We ran r2SCAN with independent particles and HSE06's gap, where absorption reaches 1 per μm on CaNH (space group R3m) (gap: HSE06, wavelength: 589, thickness: 500) (remark: by direct transitions alone, 0.88 eV above the indirect gap) and found that its absorption onset (α = 1 μm⁻¹) is 3.98 eV. When Hg2SnF4 (space group I4/m) is calculated with r2SCAN+rVV10 with independent particles and HSE06's gap, where absorption reaches 1 per μm (remark: by direct transitions alone, 0.07 eV above the indirect gap), the absorption onset (α = 1 μm⁻¹) is 2.12 eV. We ran r2SCAN with independent particles and HSE06's gap, where absorption reaches 1 per μm on Hg3TiMoO2F8 (space group Pc) and found that its absorption onset (α = 1 μm⁻¹) is 3.30 eV. We ran r2SCAN with independent particles and HSE06's gap, where absorption reaches 1 per μm on B<sub>4</sub>P<sub>4</sub>N<sub>4</sub>Se<sub>3</sub> (space group C2/m) (remark: by direct transitions alone, 0.27 eV above the indirect gap) and found that its absorption onset (α = 1 μm⁻¹) is 3.03 eV. When Li<sub>11</sub>Ta<sub>3</sub>O<sub>9</sub>F<sub>4</sub> (space group Cm) is calculated with r2SCAN+rVV10 with independent particles and HSE06's gap, where absorption reaches 1 per μm (remark: 0.42 eV above the gap), the absorption onset (α = 1 μm⁻¹) is 3.30 eV. We ran r2SCAN+rVV10 with independent particles and HSE06's gap, where absorption reaches 1 per μm on the potassium cadmium phosphide KCdP (space group P4/nmm) (remark: by direct transitions alone, 0.07 eV above the indirect gap) and found that its absorption onset (α = 1 μm⁻¹) is 1.40 eV. When ScGaP2 (space group R3m) is calculated with r2SCAN with independent particles and HSE06's gap, where absorption reaches 1 per μm (remark: by direct transitions alone, 1.24 eV above the indirect gap), the absorption onset (α = 1 μm⁻¹) is 1.79 eV. When zinc-blende BP is calculated with r2SCAN with independent particles and HSE06's gap, where absorption reaches 1 per μm (remark: by direct transitions alone, 2.38 eV above the indirect gap), the absorption onset (α = 1 μm⁻¹) is 4.34 eV. When LuGaSeS (space group R3m) is calculated with r2SCAN with independent particles and HSE06's gap, where absorption reaches 1 per μm (remark: by direct transitions alone, 1.37 eV above the indirect gap), the absorption onset (α = 1 μm⁻¹) is 2.96 eV. We ran r2SCAN with independent particles and HSE06's gap, where absorption reaches 1 per μm on Hg<sub>8</sub>Sb<sub>3</sub>O<sub>4</sub>F<sub>15</sub> (space group P-1) (remark: 0.47 eV above the gap) and found that its absorption onset (α = 1 μm⁻¹) is 3.00 eV. When the tungsten oxide WO<sub>3</sub> (space group P6mm) is calculated with an independent-particle absorption spectrum (r2SCAN+D4, shifted to HSE06's gap) (remark: by direct transitions alone, 0.68 eV above the indirect gap), the absorption onset (α = 1 μm⁻¹) is 4.41 eV. When InSnSBr (space group Pmn21) is calculated with r2SCAN with independent particles and optB86b-vdW's gap, where absorption reaches 1 per μm (remark: by direct transitions alone, 0.24 eV above the indirect gap), the absorption onset (α = 1 μm⁻¹) is 1.13 eV. When the barium silver fluoride BaAgF<sub>5</sub> (space group I-4m2) is calculated with an independent-particle absorption spectrum (r2SCAN+rVV10, shifted to HSE06's gap), the absorption onset (α = 1 μm⁻¹) is 2.44 eV, the high-frequency dielectric constant ε<sub>∞</sub> in the independent-particle approximation is 2.67, the polarization-dependent absorption edge shift is 0.04 eV and the theoretical optical absorption edge minus bandgap is 0.56 eV. When the magnesium indium fluoride MgInF<sub>3</sub> (space group Pm-3m) is calculated with r2SCAN with independent particles and HSE06's gap, where absorption reaches 1 per μm (remark: by direct transitions alone, 0.37 eV above the indirect gap), the absorption onset (α = 1 μm⁻¹) is 4.07 eV. When ScAlCO (space group R-3m) is calculated with r2SCAN+rVV10 with independent particles and HSE06's gap, where absorption reaches 1 per μm (remark: by direct transitions alone, 1.73 eV above the indirect gap), the absorption onset (α = 1 μm⁻¹) is 2.91 eV. We ran an independent-particle absorption spectrum (r2SCAN+D4, shifted to HSE06's gap) on 2H-MoTe2 (space group P63/mmc) (remark: by direct transitions alone, 0.18 eV above the indirect gap) and found that its absorption onset (α = 1 μm⁻¹) is 1.40 eV. We ran an independent-particle absorption spectrum (r2SCAN+D4, shifted to HSE06's gap) on GeWO<sub>4</sub> (space group P2/c) (remark: by direct transitions alone, 0.11 eV above the indirect gap) and found that its absorption onset (α = 1 μm⁻¹) is 3.14 eV. We ran r2SCAN with independent particles and HSE06's gap, where absorption reaches 1 per μm on β-Na<sub>3</sub>SbS<sub>4</sub> (remark: by direct transitions alone, 0.49 eV above the indirect gap) and found that its absorption onset (α = 1 μm⁻¹) is 3.60 eV. We ran r2SCAN+rVV10 with independent particles and r2SCAN+rVV10's gap, where absorption reaches 1 per μm on the cadmium zinc selenide CdZnSe<sub>2</sub> (space group R3m) and found that its absorption onset (α = 1 μm⁻¹) is 1.30 eV. We ran r2SCAN+rVV10 with independent particles and HSE06's gap, where absorption reaches 1 per μm on Ba<sub>2</sub>ZnO<sub>2</sub>I<sub>2</sub> (space group C2/m) (gap: HSE06, wavelength: 589, thickness: 500) (remark: by direct transitions alone, 0.08 eV above the indirect gap) and found that its absorption onset (α = 1 μm⁻¹) is 4.92 eV. We ran an independent-particle absorption spectrum (r2SCAN+rVV10, shifted to HSE06's gap) on K<sub>3</sub>BP<sub>2</sub> (space group C2/c) (remark: by direct transitions alone, 0.43 eV above the indirect gap) and found that its absorption onset (α = 1 μm⁻¹) is 2.85 eV. We ran r2SCAN+rVV10 with independent particles and HSE06's gap, where absorption reaches 1 per μm on GaTeI (space group Pmn2<sub>1</sub>) (remark: by direct transitions alone, 0.31 eV above the indirect gap) and found that its absorption onset (α = 1 μm⁻¹) is 2.59 eV.